Computed values

Zr3TiO8 in P-43m, P = 5 GPa by GW (G₀W₀@PBEsol) → theoretical VBM–CBM gap 5.46 eV
inverse Heusler Mn2CoSi in F-43m by PBEsol → average volume per atom 10.7 Å3/atom
Mn2Ge in P63/mmc, magnetic moments reversed on every other (11-20) plane by HSE06 → N(E) within ~0.4 eV of EF 0.303 states/eV per atom, largest local magnetic moment (spin contribution) 3.832 μB
RbKC2O2 in Cmcm by mBJ (remark: doubtful) → hole effective mass (harmonic mean over directions) 4.164 m0
AuSnBi in P-43m by HISS → theoretical VBM–CBM gap 0.00 eV
Au4Li3 in Immm by SevenNet-l3i5 (machine-learned potential) → average volume per atom 16.2 Å3/atom
CuPdSn6 in R-3 by optB88-vdW → N(E) within ~0.2 eV of EF 0.419 states/eV per atom
Co8Ge in I4/mmm by OFR2 → magnetization M 1.39 μ_B/atom